First-principles data

| compound | symmetry | case | method | remark | result |
|---|---|---|---|---|---|
| As3KMg3O12Pd | C2/c, No. 15 | O-site N | r2SCAN meta-GGA | - | width of the acceptor-related luminescence band at room temperature 0.61 eV |
| BeN2Th | P21/c, No. 14 | - | r2SCAN meta-GGA | - | bulk modulus K 139 GPa |
| Hf2Hg4Zn | P4/mmm, No. 123 | - | r2SCAN meta-GGA | - | bulk modulus K 90 GPa |
| Sr2P7I | P213 | (110) surface | r2SCAN meta-GGA | perhaps lowered by a distortion | surface energy σ 0.29 J m⁻² |
| Na2SSe2Sn | C2/m, No. 12 | - | the study of doping limits (r2SCAN, against HSE06's band edges) | - | p-type pinning energy relative to the VBM 0.55 eV; n-type doping limit below the CBM -0.14 eV; larger of the n-type and p-type doping limits 0.55 eV |
| Ta2Te2O11 | Pnma | - | r2SCAN meta-GGA | - | density ρ 7.42 g/cm3; energy above the lowest-energy combination of other phases 8 meV per atom; cohesive energy E_c 5.38 eV per atom |
| ordered Li3OI0.25Cl0.75 | Im-3m, No. 229 | - | r2SCAN meta-GGA | - | atomic volume 12.1 Å^3/atom |
| CoO2 | P-3c1 | - | r2SCAN+U+rVV10 | - | calculated minimum direct energy gap 1.29 eV |
| Na2AgAs | Cmcm | (001) surface | r2SCAN+rVV10 | - | surface energy σ 0.69 J m⁻² |
| AgCdCuSe4Si | I-4, No. 82 | - | r2SCAN meta-GGA | - | hydrogenic donor ionization energy E_D 14.9 meV; a_B* of a hydrogen-like donor 45.9 Å; effective static dielectric constant seen by a point charge 10.5 |
| SiC4H12 | I-43m, No. 217 | - | r2SCAN meta-GGA | - | atomic volume 11.3 Å^3/atom |
| S5VZn4 | P1, No. 1 | - | r2SCAN meta-GGA | - | calculated minimum direct energy gap 1.02 eV |
| Ba3MoO6 | P21/c | (001) surface, on: anion | r2SCAN meta-GGA | - | anion-site hydrogen adsorption energy ΔE_ads -0.22 eV |
| N2ScY | Fd-3m, No. 227 | neutral N vacancy | r2SCAN meta-GGA | - | M_tot(with vacancy) − M_tot(pristine) 0.00 μB |
| BPH | P63mc | - | r2SCAN meta-GGA | - | atomic volume 11.8 Å^3/atom |
| MgNi3Cu2 | R3m | (01-12) surface | r2SCAN meta-GGA | - | surface energy σ 1.78 J m⁻² |